| Formula | Space group | System | Method | Remark | Result |
|---|---|---|---|---|---|
| RbK2P | P4/mmm | P4/mmm order with 33% unlike pairs | SevenNet-l3i5 (machine-learned potential) | - | volume per atom 48.0 Å³/atom |
| ZrCoPtAl | F-43m | - | MACE-MPA-0 (machine-learned potential) | - | volume per atom 15.5 Å³/atom |
| Pd7Pb | Fm-3m | on the lattice of Ag7Pb | DFT-r2SCAN | - | electronic density of states near the Fermi level (within about 0.2 eV) 1.460 states/eV per atom; isotropic shear modulus μ (Hill approximation) 13.75 GPa; Hill Young's modulus E_H 38.20 GPa; C11 67.05 GPa; C12 52.86 GPa; C44 21.36 GPa |
| WCo2Al | Fm-3m | on the lattice of TaCo2Al | PBEsol+SOC | - | electronic density of states near the Fermi level (within about 0.2 eV) 1.129 states/eV per atom; largest atomic spin magnetic moment 0.877 μ_B; max. abs. orbital moment on a single atom 0.069 μ_B |
| In2Cu3SnSb3 | Cm | -3% uniaxial strain along [010] | DFT-r2SCAN | doubtful | electronic density of states near the Fermi level (within about 0.2 eV) 0.431 states/eV per atom |
| copper cadmium tin selenide | Pmm2 | - | PET-MAD-S 1.6 (machine-learned potential) | - | heat of formation -0.42 eV atom⁻¹ |
| Ru2CoAl | P4/mmm | - | DFT-PBEsol | - | heat of formation -0.16 eV atom⁻¹ |
| Co4Ni5In | P4/mmm | - | DFT-r2SCAN | - | lowest zone-center optical phonon frequency (negative if imaginary) 66.59 cm-1 |
| ZnCdGe2P2As2 | C2 | +3% shear strain between [010] and [100] | DFT-HSE06 | - | average electron effective mass 0.08 mₑ |
| C14H4S12 | P-1 | +2.4% biaxial strain in the (010) plane | r²SCAN+D3(BJ) | - | calculated minimum vertical band gap 1.301 eV |
| TiNbCu4Al2 | P4/mmm | +1% biaxial strain in the (001) plane | DFT-r2SCAN | - | strain perpendicular to the (001) plane -1.315 % |
| Cs3NaSe4 | Immm | - | SevenNet-l3i5 (machine-learned potential) | without LO-TO splitting | highest Γ-point phonon frequency 217 cm-1 |
| Co3Pd | Pmmn | - | EAM (force field) | - | bulk modulus 179 GPa |
| Ba3Sn5 | Cmcm | +1% biaxial strain in the (001) plane | DFT-r2SCAN | - | E(ε) − E(0) 1.184 meV per atom; average in-plane normal stress (+ tensile, − compressive) 0.645 GPa |
| PuOs2Sn2 | I4/mmm | - | PET-OMat-S (machine-learned potential) | without LO-TO splitting | highest Γ-point phonon frequency 226 cm-1 |
| Ag6CdGa | P4/mmm | - | DFT-r2SCAN | - | volume per atom 17.4 Å³/atom |
| C4H5F3O3 | P-1 | at 6 GPa | HSE06+D3 | - | calculated band-gap energy 6.67 eV |
| NaAgI6 | P-1 | - | DFT-PBEsol | - | average electron effective mass 0.79 mₑ |
| strontium orthostannate | P2_1/c | -0.8% uniaxial strain along [010] | DFT-r2SCAN | - | cell length a 6.110 angstrom; b-axis lattice constant 7.423 angstrom; c-axis length 11.23 angstrom; mass density 5.153 g/cm^3; mean NN distance 2.100 angstrom; shortest O–neighbor distance in the first coordination shell 1.933 angstrom |
| WCoGe | Pnma | - | N12 | - | heat of formation -0.22 eV atom⁻¹ |
| W3CrB4 | Imm2 | +1.5% uniaxial strain along [100] | DFT-r2SCAN | - | distance from W to its farthest first-shell neighbor 2.509 angstrom; mean lateral strain ε_lat -0.406 % |
| Ag2AuCu5 | Amm2 | - | v2-sregTM | - | calculated band-gap energy 0.00 eV |
| TiZr2S5Se | Cm | - | TM | doubtful | average electron effective mass 0.66 mₑ |
| Rb2LaYO4 | P2/m | - | mBJ | - | hole eff. mass (directional harmonic avg.) 1.380 mₑ |
| PuCo2 | Fd-3m | - | DFT-PBEsol | doubtful | electronic density of states near the Fermi level (within about 0.2 eV) 2.336 states/eV per atom; spin polarization around the Fermi energy 73.02 %; largest atomic spin magnetic moment 4.477 μ_B |
| Zn2HgSe2Te | Cm | on the lattice of Cd2HgSe2Te | DFT-HSE06 | - | mean NN distance 2.654 angstrom; average distance from the Zn site to its 4 nearest neighbors 2.675 angstrom |
| InScAl2N4 | I-4m2 | on the lattice of YScAl2N4 | DFT-r2SCAN | - | average electron effective mass 0.21 mₑ |
| SrCaPd2Sn4Si2 | C2 | on the lattice of SrCaPd2Ga4Si2 | DFT-r2SCAN | - | mean NN distance 2.562 angstrom; mean radius of the first coordination shell around the tin site 2.606 angstrom |
| TaMoCo5Pt | C2 | - | DFT-PBEsol | - | electronic density of states near the Fermi level (within about 0.4 eV) 0.837 states/eV per atom; spin polarization around the Fermi energy -9.29 %; largest atomic spin magnetic moment 0.521 μ_B; energy difference ΔE with respect to the Amm2 ordered configuration -2.483 meV per atom |
| Sc3AlN4 | P2/m | -0.75% biaxial strain in the (100) plane | DFT-r2SCAN | - | E(ε) − E(0) 2.056 meV per atom; average in-plane normal stress (+ tensile, − compressive) -3.773 GPa |
| chromium ditelluride | Pnnm | +1% biaxial strain in the (001) plane | DFT-r2SCAN | not the ground state | calculated band-gap energy 0.00 eV |
| Co3Pd8 | C2/m | - | EAM (force field) | - | volume per atom 13.9 Å³/atom |